[Ziman's formula (on r2SCAN's electron-phonon coupling, with PBEsol's spin-orbit correction)] hexagonal ScHf3B8 [P6/mmm, No. 191], spin-orbit: if heavy: phonon-limited temperature coefficient of resistivity α (300 K) = 0.507 % per K
[Ziman's formula (on r2SCAN's electron-phonon coupling, with PBEsol's spin-orbit correction)] hexagonal LiHf3B8 [P6/mmm, No. 191], spin-orbit: if heavy: phonon-limited temperature coefficient of resistivity α (300 K) = 0.499 % per K
[Ziman's formula (on r2SCAN's electron-phonon coupling, with PBEsol's spin-orbit correction)] rhombohedral TiTaC2 [R-3m, No. 166], spin-orbit: if heavy: phonon-limited temperature coefficient of resistivity α (300 K) = 0.459 % per K
[Ziman's formula (on r2SCAN's electron-phonon coupling, with PBEsol's spin-orbit correction)] MgHf3B8 [P6/mmm], spin-orbit: if heavy: phonon-limited temperature coefficient of resistivity α (300 K) = 0.523 % per K
[Ziman's formula (on r2SCAN's electron-phonon coupling, with PBEsol's spin-orbit correction)] tetragonal Hf4N5 [I4/m, No. 87], spin-orbit: if heavy: phonon-limited temperature coefficient of resistivity α (300 K) = 0.409 % per K
[Ziman's formula (on r2SCAN's electron-phonon coupling, with PBEsol's spin-orbit correction)] orthorhombic PdPtBe4 [F222, No. 22], spin-orbit: if heavy: phonon-limited temperature coefficient of resistivity α (300 K) = 0.439 % per K
[Ziman's formula (on r2SCAN's electron-phonon coupling, with PBEsol's spin-orbit correction)] hexagonal tantalum mononitride [P-62m, No. 189], spin-orbit: if heavy: phonon-limited temperature coefficient of resistivity α (300 K) = 0.438 % per K
[Ziman's formula (on r2SCAN's electron-phonon coupling, with PBEsol's spin-orbit correction)] Hf2ZrO [Cc]: phonon-limited temperature coefficient of resistivity α (300 K) = 0.369 % per K
[Ziman's formula (on r2SCAN's electron-phonon coupling, with PBEsol's spin-orbit correction)] hexagonal HfBeSi [P6_3/mmc, No. 194], spin-orbit: if heavy: phonon-limited temperature coefficient of resistivity α (300 K) = 0.426 % per K